Calculated properties

WMoP₂O₈F₂ (space group P1̄, triclinic)
functional: GGA-PBEsol
formation energy per atom: -2.12 eV per atom

Mn₂Ge (space group P6₃/mmc, hexagonal)
functional: HSE
computed band-gap energy: 0.00 eV

La₂NTe (space group P4/nmm, tetragonal)
functional: HSE
density of electronic states g(E) within roughly 0.2 eV on either side of the Fermi level: 0.370 states/eV per atom

In₂Ag₂Ba (space group P4/nmm, tetragonal), (100)-oriented surface, 4.8 Å slab
functional: WC
remark: doubtful: it includes the strain energy of another functional's geometry
specific surface energy: 0.81 J/m²

VTl₂Cl₅F (space group I4mm, tetragonal)
functional: r²SCAN
cell volume per atom: 25.2 Å^3/atom

Sn₂Ca₄N (space group I4₁/amd, tetragonal)
functional: mBEEF
density of electronic states g(E) within roughly 0.4 eV on either side of the Fermi level: 0.440 states/eV per atom

GaInSeTe (space group R3m, rhombohedral)
functional: vdW-DF-C09
computed gap between the highest occupied and lowest unoccupied levels: 0.191 eV

Y6GeTe3Se2 (space group C2/m)
functional: LDA
computed band-gap energy: 0.00 eV

IrRu₇Si₈ (space group Fmmm, orthorhombic), neutral Ru monovacancy (V(Ru)) (site 3 of 3), 32-atom supercell
functional: r²SCAN+SOC
remark: doubtful
density of electronic states g(E) within roughly 0.4 eV on either side of the Fermi level: 0.170 states/eV per atom

Ga₂CaSr₂Ge₂ (space group Immm, orthorhombic), (010)-oriented surface, 6.9 Å slab
functional: r²SCAN+SOC
remark: doubtful
density of electronic states g(E) within roughly 0.2 eV on either side of the Fermi level: 0.571 states/eV per atom

ScIrGa (space group P-62m), (10-10) surface, 12.1 Å film
functional: vdW-DF-C09
computed band-gap energy: 0.00 eV

NbHf₂C₃ (space group P3̄m1, trigonal)
functional: GGA-PBEsol
cell volume per atom: 11.8 Å^3/atom

CrMoBa₂O₆ (space group Fm3̄m, cubic), Al atom occupying a Mo lattice site (Al(Mo)), 1 out of 4
functional: r²SCAN
density of electronic states g(E) within roughly 0.4 eV on either side of the Fermi level: 0.101 states/eV per atom
spin polarization around the Fermi energy: -86.31 %
net μ_spin per cell: 11 μ_B
max. atomic spin moment ms: 2.447 μ_B

IrLaGeN, (100) thin film, ~10 Å thick, indexed on the ordered crystal's axes, outermost Ir replaced by Ru
functional: HSE
computed band-gap energy: 0.00 eV

CuRu₂Sc₃ (space group P4/mmm, tetragonal)
functional: GGA-PBEsol
bulk modulus: 130 GPa

VGe2 (space group P6222), (11-20) surface, 8.7 Å film
functional: GGA-PBEsol
E_vac − EF: 4.28 eV

SnIn₄AlMn₆Zr (space group P6̄m2, hexagonal)
functional: PET-OMat-S (machine-learned potential)
elastic stiffness c44: 37.77 GPa
highest Gamma-point phonon wavenumber of the calculated cell: 317.7 cm⁻¹
E_mix (ref. ZrMn₆AlSn₅ and ZrMn₆AlIn₅, both P6̄m2): 13.35 meV per atom
polycrystalline Poisson's ratio ν (Hill average): 0.237
aggregate compressional wave velocity VP: 4.277 km s⁻¹
transverse elastic wave velocity in the polycrystal: 2.511 km s⁻¹

Ga₅InSb₆ (space group R3, rhombohedral), neutral Ga interstitial (Gaᵢ), 24 atoms per supercell, pure elements as reference
functional: HSE
remark: doubtful: it includes the strain energy of another functional's geometry
formation energy E_f: 1.88 eV

ScLu₃C₂F₄ (space group Cm, monoclinic)
functional: PET-MAD-S 1.6+D3(BJ) (machine-learned potential)
formation energy per atom: -2.73 eV per atom

PtRu₆Ta₅ (space group Immm, orthorhombic), (001)-oriented surface, 12.7 Å slab
functional: r²SCAN
E_vac − EF: 4.74 eV

ZnHg₅S₃Se₃ (space group P3m1, trigonal)
functional: mBEEF
computed gap between the highest occupied and lowest unoccupied levels: 0.000 eV

ordered CdS₀.₇₅Te₀.₂₅ (space group Cm, monoclinic)
functional: HSE
remark: doubtful
harmonic average of the effective mass of holes over crystal directions: 0.378 mₑ

AlBNP (space group R3m, rhombohedral), Zn atom occupying an Al lattice site (Zn(Al)), 1 out of 13
functional: HSE06+D3(BJ)
remark: doubtful: it includes the strain energy of another functional's geometry
substitution energy: 2.46 eV

Ti7Ni6 (space group R-3m), (10-11) surface, 12.3 Å film
functional: r²SCAN
specific surface energy: 2.46 J/m²